With r2SCAN+rVV10, we obtain for the (100) surface of As15Te2S16Br15 in P1 (remark: may be polar) a specific surface energy of 0.21 J m-2.